Calculated properties

[DFT (r2SCAN)] TbNiAl in P-62m, (21-30) surface, no spin: surface energy per unit area = 1.52 J/m2
[DFT (r2SCAN)] Ni₂Ba₃O₇(001) in I4/mmm: surface energy per unit area = 0.31 J/m2
[DFT (r2SCAN)] Ru₁₅GeB₂₄ in P3m1, dilute limit of Ge doping (remark: with the Ge on B): impurity solution enthalpy = 2.03 eV, dopant solution energy at the solubility limit = 2.34 eV, volume change per dopant atom = 10.7 Å^3, dopant–vacancy binding energy = 0.27 eV
[HSE06 (on a learned potential's structures, which DFT didn't relax again where its forces were small, with any size correction from that potential's own relaxations, and in HSE06's lattice)] AlIn₂N₃ in Cmc2₁: HSE06 diffusion barrier for interstitial copper along the most favourable path = 0.796 eV
[TASK] AlGaZnTe₄ in I4̄: theoretical direct–fundamental bandgap difference (TASK) = 0.21 eV
[DFT (r2SCAN)] Zr₅LuGe₄ in Amm2: net magnetic moment μ = 0.12 μ_B/atom
[r2SCAN+rVV10] PbGd₄Sb₂(112) in I4̄2d: surface energy per unit area = 1.17 J/m2
[DFT (r2SCAN)] CoBa₂O₄ in P2₁/c: density ρ = 5.57 g/cc, signed distance to the hull of all other phases (positive above) = -12 meV/atom, atomization energy per atom = 5.17 eV per atom
[DFT (r2SCAN)] InScY₂ in P2₁/m: maximum local magnetic moment = 0.24 μB, μ_0M_s = 0.00 T, absolute DOS spin polarization at E_F = 0.00 %, E(lowest non-FM order) − E(FM) = -9 meV per magnetic atom
[DFT (r2SCAN)] Sc2Ni3Ge5 in Cmc21: average vacancy-set energy = 0.00 eV
[HSE06 without dispersion (on r2SCAN+U+rVV10's structures)] Mg7Sb10O18Br8 in P-1, scheme: MBD-FI, parts: layers: exfoliation energy E_exf at the HSE06 level with no vdW term = 1.3 meV/Å^2
[hybrid DFT (HSE06)] ZrTeS in P2₁/m: theoretical band gap E_g = 0.19 eV
[DFT (r2SCAN)] NiNa₂O₃ in C2/m: theoretical minimum vertical gap between the valence and conduction bands = 1.38 eV
[r2SCAN+rVV10] BiCd2AlO6 in P21/c: net magnetic moment μ = 0.00 μ_B/atom
[r2SCAN+rVV10] Hf₂BN in Cmcm: formation energy from the elements = -1.40 eV per atom
[r2SCAN+rVV10] SbTeSe₄ in P1̄: theoretical minimum vertical gap between the valence and conduction bands = 1.21 eV
[a learned potential, on slabs that it relaxed and DFT didn't] Yb₂CaO₄ in Pnma: ⟨γ⟩_Wulff (MLIP-relaxed slabs, not DFT-relaxed) = 1.327 J/m2, area fraction of the dominant facet family in the Wulff shape (MLIP-relaxed slabs, no DFT relaxation) = 30 %, equilibrium morphology flatness from MLFF-optimised slabs without DFT re-optimisation = 1.09, equilibrium crystal shape (ECS) elongation from MLFF-relaxed slabs without DFT relaxation = 1.14, sphericity of the equilibrium crystal shape from slabs relaxed with a machine-learning potential rather than DFT = 0.93
[DFT (r2SCAN)] Ga₃₁SbO₄₈(011̄) in P1: surface energy per unit area = 1.13 J/m2
[r2SCAN+rVV10] Li2NdZn4 in I4/mmm: G = 26 GPa, Young's modulus of elasticity = 68 GPa
[hybrid DFT (HSE06)] rorisite (calcium fluorochloride): theoretical band gap E_g = 7.29 eV
[optB88-vdW] Sb4SeS2 in R-3m: density ρ = 5.42 g/cc, signed distance to the hull of all other phases (positive above) = 43 meV/atom, density of states at the Fermi energy = 0.04 per eV per atom
[DFT (r2SCAN)] Sn₁₅Pr₄Sr in P4/mmm, N interstitial (Nᵢ) (remark: 4f moments left out): volume occupied by a single inserted N atom = 30.5 Å^3, change in total magnetization of the cell upon insertion of one N atom = 0.00 μB
[r2SCAN+rVV10, without spin-orbit coupling, over all directions] TmP5 in P21/m: CBM effective mass = 0.47 mₑ
[hybrid DFT (HSE06)] SnCsTeSe₂ in P1̄: theoretical minimum vertical gap between the valence and conduction bands = 1.71 eV, bandgap calculated with spin–orbit coupling (SOC) = 1.34 eV